{"formula": "amorphous InGaZnO4 of low density (4.75 g/cm³)", "case": "O atom (neighbours Ga at 1.91 Å (which has 4 O), In at 2.14 Å (5 O), Zn at 2.20 Å (3 O), In at 2.21 Å (4 O); 2.54 Å from the defect) at an O vacancy holding one H (charge +1; as H on metal; the missing O was bonded to 1 In, 1 Ga and 2 Zn; nearest metals Zn at 1.7 Å, Zn at 1.9 Å, Ga at 2.2 Å, In at 2.5 Å and Zn at 3.1 Å)", "xc": "HSE06 on r2SCAN geometries", "remark": "such values missed their lab check; a learned potential made the glass", "quadrupole coupling C_Q of ¹⁷O [MHz]": 2.28, "field-gradient asymmetry η": 0.57}